Computed values

Calculations on CHC* → CH* + C* on Mo(111) with rev-vdW-DF2 yield a transition-state C–C bond length for the bond being broken of 3.34 Å, an imaginary frequency of the transition state (magnitude, rigid slab) of 74 cm⁻¹, a Q_ads^TS (Bader, net) of -2.01 e and a ZPE correction to the forward barrier of -0.05 eV.

With rev-vdW-DF2, we obtain for CH2C* → CH2* + C* on Ru(0001) a transition-state C–C bond length for the bond being broken of 2.03 Å, an imaginary frequency of the transition state (magnitude, rigid slab) of 341 cm⁻¹, a Q_ads^TS (Bader, net) of -0.79 e and a ZPE correction to the forward barrier of -0.10 eV.